First-principles data

Q: What does LAK give for Al8P3As5 (P2)?
A: The hole conductivity effective mass (directional harmonic mean) is 0.331 m0.

Q: What does PBEsol0 give for tetragonal sodium rhenium oxide NaReO$_4$ (I4$_1$/a)?
A: The theoretical smallest direct gap is 5.928 eV.

Q: What does PET-OMat-S (machine-learned potential) give for tetragonal intermetallic TiNbAl$_6$ (P4/mmm)?
A: The compression modulus is 111 GPa.

Task: estimate the r²SCAN result for orthorhombic barium titanium tin oxide Ba$_3$Ti$_2$SnO$_9$ (Cmm2) (+1.2% uniaxial deformation along [010]).
Answer: volume per atom 13.5 A^3/atom

Q: What does GLLB-SC give for Ca2PI (R-3m)?
A: The theoretical E$_g$ is 3.40 eV.

Task: estimate the EAM (force field) result for tetragonal intermetallic Fe$_6$PtPd$_5$ (P4/mmm) (-1.6% uniaxial deformation along [100]).
Answer: energy difference ΔE with respect to the unstrained lattice 1.681 meV atom⁻¹ and tension-positive uniaxial stress -2.611 GPa

Task: estimate the GGA-PBE result for trigonal potassium thallium iodide KTlI$_2$ (P-3m1).
Answer: lowest zone-centre optic mode frequency (negative when imaginary) 30.06 1/cm, mean electronic dielectric constant ε$_∞$ 3.807 and n$_∞$ (orientational average) 1.951

Task: estimate the GGA-PBEsol result for fcc Ag.
Answer: elastic stiffness c44 53.22 GPa, ν$_H$ 0.367, polycrystalline longitudinal sound velocity 3.929 km s⁻¹, transverse wave speed c$_T$ in a polycrystalline solid 1.801 km s⁻¹ and elastic-constant Debye temperature T$_D$ 236.6 K
Measurements on it find a C44 of 45.4 GPa (fcc, single crystal, 298 K, adiabatic), a Poisson's ratio of 0.37 (fcc), a longitudinal speed of sound of 3.65 km/s (isotropic), a transverse speed of sound of 1590 m/s (from measured elastic properties) and a Debye temperature of 225 K (fcc, bulk value).